Simulation summary

compound & space group & theory & result \\
\hline
monoclinic La$_2$GaGe & P2$_1$/m & r2SCAN & lanthanum 5d density of states at the Fermi energy per eV per lanthanum atom 0.50; lanthanum 4f density of states at the Fermi energy per eV per lanthanum atom 0.046; gallium 4s density of states at the Fermi energy per eV per gallium atom 0.006; gallium 4p density of states at the Fermi energy per eV per gallium atom 0.11; germanium 4s density of states at the Fermi energy per eV per germanium atom 0.005; germanium 4p density of states at the Fermi energy per eV per germanium atom 0.092 \\
Ti2MnPtC & P4/mmm & r2SCAN & titanium 3d density of states at the Fermi energy per eV per titanium atom 1.16; manganese 3d density of states at the Fermi energy per eV per manganese atom 0.59; platinum 5d density of states at the Fermi energy per eV per platinum atom 0.38; carbon 2p density of states at the Fermi energy per eV per carbon atom 0.069 \\